Calculated properties

vdW-DF2 gives SiCl2 adsorbed on bare RuAl(110) (coverage 1.00 per nm², intact) (remark: the same calculation in r2SCAN+rVV10 missed its lab check; at best metastable, as a reacted form is lower in r2SCAN+rVV10) an adsorption energy, defined as E(adsorbate/surface) − E(surface) − E(free adsorbate) of -2.30 eV. r2SCAN+rVV10 predicts that a 2-atom Ti cluster on single-layer hexagonal BN (lowest heaped or upright form) has a d_min(Ti-Ti) in the cluster of 2.48 Å, a d_min(N_surf) of 2.41 Å, a qB(cluster) of 0.40 e, a Hirshfeld-partitioned net spin moment on the supported cluster of 5.3 Bohr magnetons and a cluster–support adhesion energy, E_adh (gas-phase cluster fixed in the adsorbed geometry as reference, positive for binding) of 0.94 eV. r2SCAN+rVV10 gives the polar Pca2₁ phase of HfO2 with 12.5 cat.% Bi and compensating vacancies on 3.12% of O sites (stress-free, one quasi-random Hf28Bi4O62 cell) a theoretical density of 10.301 g/cm³ and an effective polar-mode frequency of 284 cm⁻¹. transition-state theory on r2SCAN+rVV10 predicts that the reaction Mo(cht)(CO)3 → Mo(cht)(CO)2* + CO* (Mo(cht)(CO)3 = tricarbonyl(cycloheptatriene)molybdenum) on bare (0001) face of ruthenium (1.01 nm² cell, gas at 10 Pa) (remark: this method missed its lab check on sticking probabilities; a higher saddle may lie on the way; a lower path may exist; the adsorbed molecule has a nearly broken bond; the product can fall back, so it assumes a further step that takes 1 s) has a lg(r_net / s⁻¹) per site, competing pathways excluded, T = 150 °C of -2.0, a lg(r_net / s⁻¹) per site, competing pathways excluded, T = 250 °C of -1.5, a lg(r_net / s⁻¹) per site, competing pathways excluded, T = 350 °C of -1.1 and a lg(r_net / s⁻¹) per site, competing pathways excluded, T = 450 °C of -0.8. r2SCAN gives amorphous Si3N4 with one added Co atom (charge +2, mean over cells' lowest sites) (remark: a learned potential made the glass; the guest binds to a flaw of the glass in some cells) an atoms-in-molecules (AIM) charge on Co of 1.16 e and a total spin moment of the cell of 3 Bohr magnetons. r2SCAN gives Co at the fcc Rh Σ5 (210)[001] symmetric tilt GB (most stable site, one solute atom per 0.81 nm²) a smallest Co-Rh spacing around the Co solute of 2.33 Å, a Co solute charge from Bader analysis of 0.45 e, a Hirshfeld-partitioned magnetic moment of solute Co of 2.14 Bohr magnetons and a Voronoi volume of the Co solute of 13.7 Å3. HSE06 predicts that F on O's site next to a vacancy of O in rutile GeO2 (space group P42/mnm) (in its lowest form at each charge) (remark: not checked against measurements) has a variation in defect formation energy with Fermi level at the top of the valence band, charge state +1, isotropic volume change of -1.5% of 86 meV, a variation in defect formation energy with Fermi level at the top of the valence band, charge state +1, isotropic volume change of +1.5% of -100 meV, a formation enthalpy change of the defect in charge state +1 with -2% equibiaxial strain in the (001) plane, Fermi energy at the valence-band edge of 337 meV, a formation enthalpy change of the defect in charge state +1 with +2% equibiaxial strain in the (001) plane, Fermi energy at the valence-band edge of -442 meV, a change in defect formation energy at -1% strain under uniaxial stress along [100] for charge state +1, most favorable orientation, Fermi level at the VBM of 45 meV and a change in defect formation energy at +1% strain under uniaxial stress along [100] for charge state +1, most favorable orientation, Fermi level at the VBM of -64 meV. r2SCAN gives oxygen vacancy (V_O) in amorphous indium gallium zinc oxide with In:Ga:Zn = 3:1:1 (mean over sites) (remark: a learned potential made the glass; not checked against measurements) a lowest single-hop barrier, charge +2, vacancy moving of 0.55 eV.